{"compound": "cubic CsAu", "space_group": "#198", "method": "r2SCAN meta-GGA", "net magnetic moment μ [μB/atom]": 0.00}
{"compound": "orthorhombic NaCaBi", "space_group": "#62", "method": "DFT (PBE)", "net magnetic moment μ [μB/atom]": 0.00}
{"compound": "HfWO4", "space_group": "P21/c", "method": "r2SCAN meta-GGA", "net magnetic moment μ [μB/atom]": 0.00}
{"compound": "rhombohedral Ti₃As₂Te₂", "space_group": "#166", "method": "r2SCAN+rVV10", "net magnetic moment μ [μB/atom]": 0.00}
{"compound": "cubic V₃Si", "method": "DFT (PBE)", "net magnetic moment μ [μB/atom]": 0.00}
{"compound": "monoclinic LaYNi₂O₆", "space_group": "#4", "method": "r2SCAN meta-GGA", "net magnetic moment μ [μB/atom]": 0.20}
{"compound": "triclinic CuFeS₂", "space_group": "#1", "method": "r2SCAN meta-GGA", "net magnetic moment μ [μB/atom]": 0.24}
{"compound": "tetragonal Cs₃Co₂Fe₃O₁₀", "space_group": "#122", "method": "r2SCAN+U", "net magnetic moment μ [μB/atom]": 0.00}